Computed values

Q: What does r²SCAN+U give for Zn4CoO5 (P3m1) (remark: without LO-TO splitting)?
A: The top optical phonon is 567 cm⁻¹.